First-principles data

With DFT-PBEsol, we obtain for the band of the antisymmetric N-C stretch of CH3 bonded to N (mixed with the rock of CH3 bonded to N; the lower in wavenumber of 2 such; one mode per cell) at the reacting site after the step O-H* + HfCp(NMe2)3 → O-Hf(C5H5)(NMe2)2* + HNMe2 on α-cristobalite SiO2(101) slab bearing 4.9 single silanols (≡Si-OH) per square nanometer of surface (in-plane cell area of 1.6 nm²) (remark: not checked against measurements; the product may have lower forms) an out-of-plane IR intensity per cell of 0.4 km/mol. With rev-vdW-DF2, we obtain for the band of the N-H stretch of NH bonded to two Si (one mode per cell) at the reacting site after the step N-H* + B2H6 → N-B2H5* + H2 on β-Si3N4(0001) with 6.0 NH2 and 6.0 NH per nm² (1.5 nm² cell) (remark: not checked against measurements; the product may have lower forms) an out-of-plane IR intensity per cell of 13 km/mol. With DFT-PBEsol, we obtain for the band of the Ga-O stretch of OH bonded to Ga (mixed with the bend of OH bonded to two Zn; the lower in wavenumber of 2 such; 2 modes per cell) at the reacting site before the step O-H* + MoO2Cl2 → O-MoO2Cl* + HCl on amorphous InGaZnO4 surface with 6.9 OH groups per nm² (in-plane cell area of 1.2 nm²) (remark: not checked against measurements; one small patch, and a learned potential made the glass; rough, from few k-points) an integrated IR absorption intensity per cell, summed over both in-plane polarisations of 43 km/mol. With r2SCAN+rVV10, we obtain for the band of the Hf-O stretch of O bonded to C and Hf (one mode per cell) at the reacting site after the step Si-H* + Hf(MeCp)2Me(OMe) → Si-Hf(MeCp)2(OMe)* + CH4 on Si(100)-(2×1):H with one H bonded to each Si of every dimer (in-plane cell area of 1.2 nm²) (remark: not checked against measurements; the product may have lower forms) an out-of-plane IR intensity per cell of 0.0 km/mol. With r2SCAN+rVV10, we obtain for the band of the symmetric C-H stretch of CH3 bonded to In (2 modes per cell) at the reacting site after the step InMe3 → InMe2* + Me* on (2×2)-O/Ru(0001), 0.25 ML in hcp hollow sites (in-plane cell area of 1.0 nm²) (remark: not checked against measurements; the product may have lower forms) an out-of-plane IR intensity per cell of 1.3 km/mol. With DFT-PBEsol, we obtain for the band of the scissor of NH2 bonded to two Hf (one mode per cell) at the reacting site after the step N-H* + MoO2Cl2 → N-MoO2Cl* + HCl on aminated monoclinic HfO2(001) bearing 3.8 μ-NH2 and 3.8 μ-OH per nm² (in-plane cell area of 1.1 nm²) (remark: not checked against measurements; the product may have lower forms; rough, from few k-points) an integrated IR absorption intensity per cell, summed over both in-plane polarisations of 21 km/mol. With rev-vdW-DF2, we obtain for the band of the umbrella of CH3 bonded to N (2 modes per cell) at the reacting site after the step SiMe3(NMe2) → SiMe3* + NMe2* on bare Ge(100), with buckled dimers (p(2×2)) (1.3 nm² cell) (remark: not checked against measurements; the product may have lower forms) an out-of-plane IR intensity per cell of 1.8 km/mol. With rev-vdW-DF2, we obtain for the band of the bend of OH bonded to two Al (the 2nd highest in wavenumber of 4 such; one mode per cell) at the reacting site after the step O-SiMe3* + ZnEt2 → O-ZnEt* + SiMe3Et (earlier: SiMe3(NMe2) binds at O-H and loses NMe2 as HNMe2) on hydroxylated α-Al2O3(0001) with a bridging OH density of 15.3 nm⁻² (in-plane cell area of 1.4 nm²) (remark: not checked against measurements; the product may have lower forms) an out-of-plane IR intensity per cell of 19 km/mol.